Calculated properties

Task: estimate the DFT (r2SCAN) result for Ge2Si4C (Cm) (-3% biaxial strain in the (010) plane).
Answer: DOS within ~0.4 eV of EF 0.065 states/eV per atom

Task: estimate the DFT (PBEsol) result for ScGa3O6 (Cm, no. 8) (+1% (001) biaxial strain).
Answer: volume 10.7 Å³/atom

Task: estimate the PET-OMat-S (machine-learned potential) result for HfWTi2O8 (Cmmm, no. 65).
Answer: frequency of the lowest Γ-point optical mode (negative values denote imaginary frequencies) -289.1 cm^-1

Task: estimate the DFT (PBE) result for Al4PAs3 (Cc).
Answer: volume 22.8 Å³/atom

Task: estimate the DFT (PBE) result for Sr3CaPtO6 (R-3c, no. 167).
Answer: volume 14.7 Å³/atom

Task: estimate the MACE-MPA-0 (machine-learned potential) result for SnMgO2 (P4/nmm, no. 129) (remark: doubtful: it relaxed to a cell whose proportions differ from the given one's by over 8%).
Answer: E_f -1.82 eV atom⁻¹

Task: estimate the PBE+D3 result for Li3SbTe4 (Pmm2, no. 25).
Answer: DOS within ~0.4 eV of EF 0.417 states/eV per atom

Q: What does DFT (PBEsol) give for ZrHfSiO6 (P2, no. 3) (under uniaxial strain of +1.5% in the [010] direction)?
A: The volume is 20.7 Å³/atom.

Q: What does SevenNet-0 (machine-learned potential) give for CaLi5 (P6/mmm)?
A: The c44 is 10.48 GPa.

Q: What does DFT (r2SCAN) give for CsTl2FeF6 (Fm-3m, no. 225)?
A: The highest spin moment of any atom is 4.290 μB.

Q: What does LAK give for MgZr2O5 (Cmcm, no. 63)?
A: The E_f is -3.59 eV atom⁻¹.

Task: estimate the PET-OMat-S (machine-learned potential) result for a sheet of LiBr (+3.2% biaxial strain in its plane) (remark: without LO-TO splitting).
Answer: top zone-centre optical mode 311 cm^-1